Simulation summary

Within r2SCAN, DyZr3N2 in P63/mmc is found to have a volume of 16.9 Å³/atom.

Within r2SCAN, In$_4$C$_3$H$_{10}$SF$_{12}$ in Cm, No. 8 is found to have a net magnetic moment of 0.00 μB/atom.

Al$_3$ZnO$_5$ in P2$_1$/c, No. 14 was studied in r2SCAN, where its formation energy equals -2.90 eV/atom.

Within r2SCAN+rVV10, orthorhombic MnPt2AsF3 in Imma is found to have a largest atomic moment of 3.45 μB, a magnetisation of 0.00 T, a size of the spin polarisation at Fermi level of 0.00 % and a lead of parallel spins over the best other order of -18 meV per magnetic atom.

MoNi$_3$O$_6$ in C2/m, No. 12 was studied in r2SCAN+U, where its density equals 5.51 g/cm³ and its energy above competing phases equals 81 meV/atom.

BiYSr$_2$Se$_5$ in Cmc2$_1$, No. 36 was studied in r2SCAN, where its formation energy equals -1.76 eV/atom.

Os$_2$Cr$_2$O$_{11}$ in R-3m, No. 166 was studied in r2SCAN+U+rVV10, where its shear modulus equals 42 GPa and its Young's modulus equals 101 GPa.

Mn4WN5 in I-4 was studied in r2SCAN, where its bulk modulus equals 128 GPa.

Within r2SCAN, Mn$_8$Si in P2$_1$/m, No. 11 is found to have a density of 6.48 g/cm³, an energy above competing phases of 35 meV/atom, a cohesive energy of 3.48 eV/atom and a states at Fermi level of 0.54 per eV per atom.

Within r2SCAN, Ni$_8$Sr$_3$B$_8$ in C2/m, No. 12 is found to have a density of 4.55 g/cm³, an energy above competing phases of 96 meV/atom, a cohesive energy of 5.15 eV/atom and a states at Fermi level of 0.33 per eV per atom.

Within r2SCAN+U+rVV10, BiFe3O6 in Pc is found to have a largest atomic moment of 3.90 μB, a magnetisation of 0.00 T and a lead of parallel spins over the best other order of -228 meV per magnetic atom.

Within HSE06, Li$_4$ZrO$_5$ in C2/m, No. 12 is found to have a calculated least direct gap of 4.89 eV.